DFT results

Sr2ZnF6 (I4/mmm, tetragonal) by r2SCAN → formation energy -3.63 eV atom⁻¹
ZrVCu2Ge4 (P4mm, tetragonal) by WC (remark: doubtful: it includes the strain energy of another functional's geometry) → formation energy -0.35 eV atom⁻¹
Ta4AuC2Bi (P-6m2, hexagonal) by MS-PBEl (remark: doubtful: it includes the strain energy of another functional's geometry) → formation energy -0.26 eV atom⁻¹
Ag4CuIn3 (P2/m, monoclinic) by PET-OMat-S (machine-learned potential) → formation energy 0.02 eV atom⁻¹